DFT results

Compound  System  Functional  Remark  Energy referenced to fluorine adsorbed on the surface [eV]
F absorbed interstitially just under the Al-terminated RuAl(100) surface  least strongly bound atom of the F adlayer (9.8 nm⁻², 7 per cell), lowest-energy site at a depth of 2.15 to 4.3 Å, other adatoms remaining on the surface  BEEF-vdW on rescaled rev-vdW-DF2 geometries  the same calculation in rev-vdW-DF2 missed its lab check on pure metals  5.09
Co/Si-terminated CoSi(100) with F in a subsurface interstitial position  energetically most favourable site 2.15–4.3 Å into the slab, at 1.3 F atoms per square nanometre  rev-vdW-DF2  this method missed its lab check on pure metals  5.60
subsurface interstitial F under the Ru/Si-terminated CsCl-type RuSi(110) surface  the most weakly bound atom of an adsorbed layer of 9.6 F atoms/nm² (7 per cell), with the others left on the surface, most stable site up to 2.15 Å deep  BEEF-vdW on rescaled rev-vdW-DF2 geometries  the same calculation in rev-vdW-DF2 missed its lab check on pure metals; a host atom moved far off its site; metastable, as a structure with a displaced host atom lies over 1 eV lower; reference state: metastable, as a structure with another adatom moved lies lower  3.72
Al/Ir-terminated IrAl(110) with F in a subsurface interstitial position  weakest-bound F at 5.9 atoms/nm² (3/cell), most stable subsurface site at depth ≤ 2.15 Å, others still adsorbed  rev-vdW-DF2  this method missed its lab check on pure metals; a whole plane shifted sideways, so it may depend on the slab's size  4.90